DFT results

monoclinic Zr<sub>2</sub>Co<sub>3</sub>Si<sub>4</sub> (P2<sub>1</sub>/c) by DFT-r2SCAN -> density of states N(E) averaged over approximately E<sub>F</sub> ± 0.4 eV 0.507 states/eV per atom
Cu2ZnGeS2Te2 (Fmm2), Bi substituting for Ge, 1 in 4 by DFT-r2SCAN -> density of states N(E) averaged over approximately E<sub>F</sub> ± 0.4 eV 0.260 states/eV per atom
tetragonal YMn2Al2C (P4/mmm), neutral Al-site vacancy (V_Al), 24-atom host supercell by SCAN+rVV10 -> density of states N(E) averaged over approximately E<sub>F</sub> ± 0.4 eV 0.485 states/eV per atom, degree of spin polarisation around E<sub>F</sub> -18.07 %, total spin moment m<sub>s</sub> of the cell 12.29 μB, max. atomic spin moment m<sub>s</sub> 2.157 μB
Ir2Ni (Pnma), neutral Ir vacancy (site 2 of 2), 24-atom cell by vdW-DF3-opt2 -> density of states N(E) averaged over approximately E<sub>F</sub> ± 0.4 eV 1.399 states/eV per atom